Simulation summary

crystal	space group	theory	remark	net spin moment [μB/atom]
lutetium copper telluride (LuCuTe₂)	#10	r²SCAN+rVV10	-	0.00
ferric chloride (FeCl₃)	#44	HSE06+D3	-	0.00
chromium tungsten fluoride (CrWF₆)	#148	r²SCAN+U	-	0.00
lithium metasilicate (Li₂SiO₃)	#15	DFT (PBE)	-	0.00
silver calcium scandium telluride (AgCaScTe₃)	#63	r²SCAN+rVV10	-	0.00
BaAcScHfO6	R3	r2SCAN meta-GGA	-	0.00
potassium magnesium scandium sulfide (K₂MgSc₂S₅)	#156	r²SCAN+rVV10	-	0.00
erbium aluminum silicide (ErAlSi)	#63	r2SCAN meta-GGA	4f moments left out	0.00
AgK₂AsBr₆	#225	r²SCAN+rVV10	-	0.00
dysprosium aluminum germanide (DyAl₂Ge₂)	#164	r2SCAN meta-GGA	4f moments left out	0.00
yttrium copper germanide (YCu₂Ge₂)	#139	r2SCAN meta-GGA	-	0.00
copper zinc gallium selenide (CuZn₂GaSe₄)	#17	r²SCANh	-	0.00
ordered Cs₀.₂Li₀.₈F	#216	HSE06 hybrid DFT	-	0.00
sodium perchlorate (NaClO₄)	#88	HSE06 hybrid DFT	-	0.00
beryllium carbonate (BeCO₃)	#33	r2SCAN meta-GGA	-	0.00
barium strontium manganese nitride (BaSr₂Mn₆N₆)	#148	r²SCAN+rVV10	-	0.00
SnAg₄TeSe₂	#166	r²SCAN+rVV10	-	0.00
silver tetraiodomercurate (Ag₂HgI₄)	#82	HSE06+D3	-	0.00
BaCdO2	I-42d	DFT (PBE)	-	0.00
U-Co-Ga compound UCoGa₅	#123	r2SCAN meta-GGA	-	0.00
Y3Pd4Si4	Immm	r2SCAN meta-GGA	-	0.00
Li-Pt-Sn compound Li₄PtSn	#191	r2SCAN meta-GGA	-	0.00
BaNiC₂O₆	#148	r2SCAN meta-GGA	-	0.00
cesium tetrafluoroaurate (CsAuF₄)	#221	r2SCAN meta-GGA	-	0.00